Simulation summary

crystal & system & method & remark & result \\
\hline
α-cristobalite SiO$_2$(101) surface with 4.9 single silanol groups/nm² & reaction O-AlMeCl* + H2O2 → O-AlCl(OMe)* + H2O (oxidant's insertion; following O-H* + AlMe2Cl → O-AlMeCl* + CH4; the grafted Al is bonded to one O and one OH of the surface), 1.63 nm² supercell & rev-vdW-DF2//r²SCAN+rVV10 & not checked against measurements & adsorption energy before reaction (negative if bound) -0.86 eV; reaction energy (from the separated reactants to the separated products) -3.64 eV; reaction energy (from the separated reactants to the separated products, at the best site found) -3.80 eV; reaction energy (from the separated reactants to the adsorbed products, before desorption) -4.15 eV; desorption energy of the gaseous product 0.51 eV \\
(2×1)-reconstructed Si(100) surface with each dimer atom capped by a single H & etch step (*Si)2(*SiH)SiH + I(g) → (*Si)2(*SiH)Si• + HI(g) (I• taking H), 1.18 nm² surface cell & rev-vdW-DF2//r²SCAN+rVV10 & not checked against measurements; the gas has taken charge in one state, which semilocal DFT tends to put too low; without the halogen atom's spin-orbit coupling & adsorption energy before reaction (negative if bound) -0.81 eV \\
hydrogen-terminated germanium (111) with one Ge-H bond per top-layer atom & etch step (*Ge)GeH2F + HF(g) → *GeH + GeH2F2(g) (HF breaking the last Ge-Ge back bond), 1.25 nm² surface cell & rev-vdW-DF2//r²SCAN+rVV10 & not checked against measurements & adsorption energy before reaction (negative if bound) -0.39 eV; reaction energy (from the separated reactants to the separated products) 0.00 eV; reaction energy (from the separated reactants to the adsorbed products, before desorption) -0.12 eV; desorption energy of the gaseous product 0.12 eV \\